DFT results

compound; system; functional; remark; Cu 2p3/2 core-electron binding energy (CEBE) from E_F on a scale anchored to one measured line [eV]; copper 2p3/2 core-electron binding energy shift (ΔCEBE) from the same level in the substrate [eV]
pristine Cu(111); "surface Cu atom (bonded to 9 Cu, and to O of the adsorbate; level with the adsorbate-free surface's top heavy atom; one of 6 alike) beside reacted HO2 (split into OH (on Cu) and O (on Cu)), adsorbate coverage of 1.14 per nm²"; PBEsol ΔSCF on r2SCAN+rVV10 geometries; other products may be lower; 932.43; -0.38